Computed values

## CsSn(CO3)F (space group P-6m2)
GGA-PBE results
net magnetic moment: 0.00 μB/atom

## CuGeSe2Br (space group #31)
r²SCAN+D4 results
net magnetic moment: 0.00 μB/atom

## ReIr3B2 (space group I4/mmm)
r2SCAN meta-GGA results
net magnetic moment: 0.00 μB/atom

## Rh6SrAs4 (space group #187)
r2SCAN meta-GGA results
net magnetic moment: 0.00 μB/atom

## AlLiRb2F6 (space group #123)
r2SCAN meta-GGA results
net magnetic moment: 0.00 μB/atom

## HfO5Cl2 (space group #21)
r2SCAN meta-GGA results
net magnetic moment: 0.00 μB/atom

## ZrNb3Al2C2 (space group P3m1)
GGA-PBEsol results
net magnetic moment: 0.00 μB/atom

## Ag2HgSiTe4 (space group P-42m)
r²SCAN+rVV10 results
net magnetic moment: 0.00 μB/atom

## Sc2OSI2 (space group #11)
vdW-DF-cx results
net magnetic moment: 0.00 μB/atom

## AuNa2P (space group #63)
HSE06 hybrid DFT results
net magnetic moment: 0.00 μB/atom

## ScTm3Te6 (space group #43)
r2SCAN meta-GGA results
remark: 4f moments left out
net magnetic moment: 0.00 μB/atom

## Re2MoTi (space group #225)
GGA-PBE results
net magnetic moment: 0.00 μB/atom